At the r2SCAN+rVV10 level, a SrNbO3/t-KNbO3 (P4mm)/SrNbO3 (001) junction with NbO2-terminated electrodes at zero bias (short circuit) (17 cation planes thick, ending in KO, cubic perovskite SrNbO3 strained to fit the film, started as one domain, polarity named as it started, planes counted from the interface that the polarization points away from) (remark: not checked against measurements; the film split into two opposed domains, so its polarization and field are only means) shows a mean net Bader charge on the cations of cation layer 13 of 0.83 e, a mean net Bader charge on the cations of cation layer 14 of 2.82 e, a mean net Bader charge on the cations of cation layer 15 of 0.83 e, a mean net Bader charge on the cations of cation layer 16 of 2.80 e and a mean net Bader charge on the cations of cation layer 17 of 0.83 e. According to r2SCAN+rVV10, a shorted capacitor of tetragonal (P4mm) PbTiO3 (001) on SrO-ended SrRuO3(001) and under SrO-ended SrVO3(001) (17 cation planes thick, ending in TiO2, cubic perovskite SrRuO3 and cubic perovskite SrVO3 strained to fit the film, abrupt single-domain model, polarized away from the top interface, planes counted from the interface that the polarization points away from) (remark: not checked against measurements) has a mean net Bader charge on the cations of cation layer 13 of 2.31 e, a mean net Bader charge on the cations of cation layer 14 of 1.43 e, a mean net Bader charge on the cations of cation layer 15 of 2.31 e, a mean net Bader charge on the cations of cation layer 16 of 1.43 e and a mean net Bader charge on the cations of cation layer 17 of 2.28 e.